First-principles data

DFT-LDA run on triclinic Ba2 Hg2 I2 O3 (P-1) finished: ρ = 7.13 g/cc
r2SCAN meta-GGA run on hexagonal intermetallic Mg4Ni3Zn3 (P63/mmc) finished: ρ = 5.19 g/cc, decomposition energy ΔEd (compound minus competing phases) = 6 meV atom⁻¹, cohesive energy = 2.75 eV/atom, DOS at the Fermi level = 0.40 per eV per atom